Calculated properties

According to binary-encounter-Bethe (BEB) theory on G0W0 levels//ωB97X-D3(BJ), gaseous InEt2Cl (name: chlorodiethylindium) (remark: this method missed its lab check) has a peak total electron-impact ionisation cross-section of 20.5 Å².
At the DFT (r2SCAN) level, Sc on Si's site in Si2N2O (Cmc21) (net spin 1 μB at charge 0 and 0 μB at charge -1) (remark: this method missed its lab check) shows an acceptor level (0/-) above Ev of 0.33 eV and an acceptor level (0/-) below Ec of 5.30 eV.
According to DFT (r2SCAN), hafnium-doped, cation-deficient Al0.75Sc0.25N, hexagonal BN-like polymorph with planarity enforced, 6.25% dopant and 2.08% compensating vacancies on cation sites (epitaxially strained to the (0001) plane of the wurtzite phase at -3% biaxial strain, single Al32Sc12Hf3N48 SQS) (remark: not checked against measurements) has a unit-cell parameter a of 3.178 angstrom and a unit-cell parameter c of 4.740 angstrom.
At the DFT (PBEsol) level, (Y, F) co-substituted perovskite SrZrO3 (1 Y on Zr sites and 1 F on O sites per 8 formula units) (energetically preferred among sampled configurations, mechanically free, P1 structure) (remark: not checked against measurements) shows a lowest non-acoustic phonon frequency at the gamma point (40-atom cell, LO-TO splitting omitted) of 61 1/cm and a maximum optical phonon frequency at Γ (40-atom cell, LO–TO splitting neglected) of 764 1/cm.